Calculated properties

Q: What does r2SCAN ΔSCF on r2SCAN+rVV10 geometries give for a surface O atom (bonded to Hf, and to C of the adsorbate; 0.5 Å above the adsorbate-free surface's top heavy atom) beside reacted CF2 (split into CF (on Hf and O) and F (on Hf)) on pristine monoclinic HfO2(-111) (adsorbed at a surface density of 0.76 × 10¹⁴ per cm²) (remark: its lab check passed, but had no case like this; other products may be lower)?
A: The core-level O 1s binding energy (from the vacuum level of the adsorbate-free surface, calibrated to one measured line) is 537.97 eV, the core-level O 1s binding-energy shift (relative to the substrate's own line) is 2.49 eV, the initial-state part of the O 1s shift (relative to the substrate's own line) is 1.41 eV and the final-state (screening) part of the O 1s shift (relative to the substrate's own line) is 1.08 eV.

Q: What does HSE06 ΔSCF on r2SCAN+rVV10 geometries give for a surface O atom (bonded to H and Si, and to Zr of the adsorbate; level with the adsorbate-free surface's top heavy atom) beside the adsorbed product of the step O-Zr(NEtMe)3* + O3 → O-Zr(NEtMe)2(NMeCHMe-OOOH)* (earlier: Zr(NEtMe)4 binds at O-H and loses NEtMe as HNEtMe) on α-cristobalite SiO2(101) with 4.9 single silanols per nm² (coverage 0.61 per nm²) (remark: its lab check passed, but had no case like this; the product may have lower forms)?
A: The core-level O 1s binding energy (from the vacuum level of the adsorbate-free surface, calibrated to one measured line) is 538.85 eV and the core-level O 1s binding-energy shift (relative to the substrate's own line) is 0.90 eV.

Q: What does HSE06 ΔSCF on r2SCAN+rVV10 geometries give for a surface O atom (bonded to 3 Al; accepting an H bond from O; 2.4 Å below the adsorbate-free surface's top heavy atom) beside reacted SiMe3Cl (split into C3H9Si (on O) and Cl (on Al)) on hydroxylated α-Al2O3(0001) (5.1 terminal OH/nm², 5.1 bridging OH/nm²) (adsorbed at a surface density of 0.73 × 10¹⁴ per cm²) (remark: its lab check passed, but had no case like this; other products may be lower)?
A: The core-level O 1s binding energy (from the vacuum level of the adsorbate-free surface, calibrated to one measured line) is 536.33 eV and the core-level O 1s binding-energy shift (relative to the substrate's own line) is -0.15 eV.